First-principles data

When HgLi₂Se₄Si (space group I4̄2m) is calculated with r²SCAN+rVV10, the formation energy per atom is -0.83 eV per atom.
We ran Boltzmann equation in r²SCAN on AlFe₃SbTa₂ (space group R3m) (temperature: 300) and found that its orientationally averaged κ_lat at 300 K from r2SCAN is 14.13 W/(m K), its lowest directional κ_L at 300 K (r2SCAN, phonon BTE) is 12.86 W/(m K), its κ_L anisotropy (max/min) at 300 K from the r²SCAN phonon BTE is 1.15, its mean relative phonon linewidth at 300 K (r2SCAN) is 0.5 % and its fraction of the phonon thermal conductivity carried by interband tunneling at 300 K (r2SCAN BTE) is 0.00 %.
We ran r2SCAN on GaGe (space group P3̄m1) and found that its crystallographic density D_x is 4.99 g cm⁻³, its E_compound − E_competing phases is 193 meV atom⁻¹, its cohesive energy E_c is 3.16 eV per atom and its DOS at the Fermi level is 0.25 per eV per atom.
We ran HSE06 on BaSrGaSbO6 (space group F-43m) and found that its formation energy per atom is -2.25 eV per atom.
We ran r2SCAN on LaAl3N4 (space group P3121) and found that its formation energy per atom is -1.48 eV per atom.
We ran r²SCANh on LuSc₃Se₄ (space group Pm3̄m) and found that its crystallographic density D_x is 6.26 g cm⁻³ and its E_compound − E_competing phases is 49 meV atom⁻¹.
We ran r2SCAN on Pt₃Rb₂S₄ (space group Fmmm) and found that its magnetic moment is 0.00 μB/atom.
We ran r2SCAN on IrPtSi (space group P4/nmm) and found that its formation energy per atom is -0.73 eV per atom.